DFT results

Compound, System, Theory, Remark, Result
"dangling bond on an As atom bonded to two Ga and one Al, close to the interface of As-terminated GaAs(001) with Al₂O₃", "1.0 Å into the GaAs from interface 2, the lower As-terminated (001) face of GaAs against Al2O3, total charge 0, reaction: As-H → bare As + H in a nearby bond", HSE06 + transition-state theory with a kT/h prefactor, one path at one site in one model; the bonds that change differ from those named; not checked against measurements, log10 of the zero-point-corrected forward rate per second (at 125 °C) -7.3; log10 of the zero-point-corrected forward rate per second (at 400 °C) 1.2
regular O site near the a-Al₂O₃/bixbyite In₂O₃(001) interface, "3.0 Å into the amorphous Al2O3 from interface 1, total charge +1, reaction: O-H → H on another O, sought towards the channel's middle", r2SCAN + transition-state theory with a kT/h prefactor, one path at one site in one model; not checked against measurements, log10 of the zero-point-corrected forward rate per second (at 125 °C) 10.2; log10 of the zero-point-corrected forward rate per second (at 400 °C) 11.5; log10 of the zero-point-corrected reverse rate per second (at 125 °C) 7.1; log10 of the zero-point-corrected reverse rate per second (at 400 °C) 9.7
"near-interface Si dangling bond (back bonds: 2 Si, 1 O) in Al₂O₃ on Si(001)", "0.6 Å into the Si from interface 2, the lower (001) face of Si against Al2O3, total charge 0, reaction: Si• + H2 → Si-H + H", HSE06 + transition-state theory with a kT/h prefactor, "one path at one site in one model; the released atom ends up bonded, not free; this method missed its lab check", log10 of the zero-point-corrected forward rate per second (at 125 °C) 3.1; log10 of the zero-point-corrected forward rate per second (at 400 °C) 7.3
near-interface Si dangling bond with three C neighbours in SiO₂ on the polar 4H-SiC surfaces, "0.8 Å into the 4H-SiC from interface 1, the Si face, (0001), of 4H-SiC against SiO2, total charge -1, reaction: Si-H + H in a bond of the channel → bare Si + H2", HSE06 + transition-state theory with a kT/h prefactor, "one path at one site in one model; the bonds that change differ from those named; an end point may not be fully relaxed; more than one step, with one saddle converged; the reactants have a lower arrangement; this method missed its lab check", log10 of the zero-point-corrected forward rate per second (at 125 °C) 10.5; log10 of the zero-point-corrected forward rate per second (at 400 °C) 11.7
Si₂O≡Si• centre near the interface of SiO₂ on Si₀.₇₅Ge₀.₂₅(001) pseudomorphically strained to Si, "0.7 Å into the Si0.75Ge0.25 from interface 2, total charge 0, reaction: Si-H → bare Si + H on a nearby anion", RPBE + transition-state theory with a kT/h prefactor, one path at one site in one model; the same calculation in HSE06 missed its lab check, log10 of the zero-point-corrected forward rate per second (at 125 °C) -23.8; log10 of the zero-point-corrected forward rate per second (at 400 °C) -8.6; log10 of the zero-point-corrected reverse rate per second (at 125 °C) 7.5; log10 of the zero-point-corrected reverse rate per second (at 400 °C) 10.0
threefold-coordinated Si atom (Si_3≡Si•) near the interface of HfO₂/SiO₂ on Si(001), "0.4 Å into the Si from interface 1, the upper (001) face of Si against SiO2, total charge +1, reaction: Si-H + H on an anion → bare Si + H2", r2SCAN + transition-state theory with a kT/h prefactor, one path at one site in one model; the reactants have a lower arrangement; the same calculation in HSE06 missed its lab check, log10 of the zero-point-corrected forward rate per second (at 125 °C) 2.4; log10 of the zero-point-corrected forward rate per second (at 400 °C) 6.9
missing O atom near the interface of amorphous HfO₂ with amorphous In₃GaZn₂O₈, "1.4 Å into the amorphous HfO2 from interface 2, total charge +1, reaction: H in the O vacancy → the vacancy + H on a nearby anion", HSE06 + transition-state theory with a kT/h prefactor, one path at one site in one model; not checked against measurements, log10 of the zero-point-corrected forward rate per second (at 125 °C) -1.8; log10 of the zero-point-corrected forward rate per second (at 400 °C) 4.5; log10 of the zero-point-corrected reverse rate per second (at 125 °C) 2.8; log10 of the zero-point-corrected reverse rate per second (at 400 °C) 7.1
missing O atom near the interface of amorphous HfO₂ with amorphous InGa₃Zn₂O₈, "0.7 Å into the amorphous InGa3Zn2O8 from interface 1, total charge +1, reaction: H in the O vacancy → the vacancy + H on a nearby anion", HISS + transition-state theory with a kT/h prefactor, one path at one site in one model; not checked against measurements, log10 of the zero-point-corrected forward rate per second (at 125 °C) 0.7; log10 of the zero-point-corrected forward rate per second (at 400 °C) 5.9; log10 of the zero-point-corrected reverse rate per second (at 125 °C) -1.5; log10 of the zero-point-corrected reverse rate per second (at 400 °C) 4.6
"near-interface V_O, SiO₂ on the polar faces of Al₀.₂₅Ga₀.₇₅N", "1.0 Å into the amorphous SiO2 from interface 1, the metal face, (0001), of Al0.25Ga0.75N against SiO2, total charge +1, reaction: H in the O vacancy → the vacancy + H on a nearby anion", HISS + transition-state theory with a kT/h prefactor, one path at one site in one model; not checked against measurements, log10 of the zero-point-corrected forward rate per second (at 125 °C) -13.0; log10 of the zero-point-corrected forward rate per second (at 400 °C) -2.2
a Ga dangling bond (backed by three N) near the interface of Si3N4 on the polar faces of Al0.25Ga0.75N, "0.6 Å into the Al0.25Ga0.75N from interface 1, the metal face, (0001), of Al0.25Ga0.75N against Si3N4, total charge +1, reaction: Ga-H + H on an anion → bare Ga + H2", HSE06 + transition-state theory with a kT/h prefactor, one path at one site in one model; not checked against measurements, log10 of the zero-point-corrected forward rate per second (at 125 °C) -2.5; log10 of the zero-point-corrected forward rate per second (at 400 °C) 4.0; log10 of the zero-point-corrected reverse rate per second (at 125 °C) 8.1; log10 of the zero-point-corrected reverse rate per second (at 400 °C) 10.3
a Si dangling bond (backed by two N and one O) near the interface of Si2N2O on Si(001), "3.4 Å into the amorphous Si2N2O from interface 2, total charge 0, reaction: Si-H + HF → Si-F + H2", HSE06 + transition-state theory with a kT/h prefactor, one path at one site in one model; the reactants have a lower arrangement; not checked against measurements, log10 of the zero-point-corrected forward rate per second (at 125 °C) -4.8; log10 of the zero-point-corrected forward rate per second (at 400 °C) 2.7
threefold-coordinated Si atom (O_3≡Si•) near the interface of SiO₂ on Si(001) (model 3), "3.6 Å into the amorphous SiO2 from interface 2, total charge +1, reaction: Si-H + H on an anion → bare Si + H2", HSE06 + transition-state theory with a kT/h prefactor, one path at one site in one model; this method missed its lab check, log10 of the zero-point-corrected forward rate per second (at 125 °C) 5.3; log10 of the zero-point-corrected forward rate per second (at 400 °C) 8.6; log10 of the zero-point-corrected reverse rate per second (at 125 °C) 8.6; log10 of the zero-point-corrected reverse rate per second (at 400 °C) 10.6